## amorphous indium aluminum zinc oxide (In:Al:Zn = 3:1:2 in atomic ratio) with interstitial hydrogen, H attached to Zn (1.67 Å) and a second Zn (1.68 Å), 2.50 Å from the closest O, charge state q = -1
r²SCAN results
remark: a learned potential made the glass; this method's wavenumbers just missed their lab check
highest-frequency H vibrational mode (harmonic): 1379 1/cm
Bader charge on H: -0.41 e

## one H sitting in an O vacancy of amorphous Sn-Zn oxide having Sn:Zn = 1:1, q = +1, H–Zn = 1.65 Å, H–Sn = 1.98 Å, nearest O at 2.60 Å from H
r²SCAN results
remark: a learned potential made the glass; this method's wavenumbers just missed their lab check
highest-frequency H vibrational mode (harmonic): 1551 1/cm
Bader charge on H: -0.44 e

## one H sitting in an O vacancy of amorphous In-Sn oxide having In:Sn = 5:1, charge state +1, H–In bonds 1.93 and 2.12 Å, H–Sn bond 2.24 Å, shortest H–O distance 2.49 Å
r²SCAN results
remark: a learned potential made the glass; this method's wavenumbers just missed their lab check
highest-frequency H vibrational mode (harmonic): 1329 1/cm
Bader charge on H: -0.51 e

## an O vacancy holding one H in amorphous In-Sb oxide (In:Sb = 5:1), charge -1, with H bonded to In at 1.74 Å, In at 2.07 Å, and 2.40 Å from the nearest O
r²SCAN results
remark: a learned potential made the glass; this method's wavenumbers just missed their lab check
highest-frequency H vibrational mode (harmonic): 1694 1/cm
Bader charge on H: -0.38 e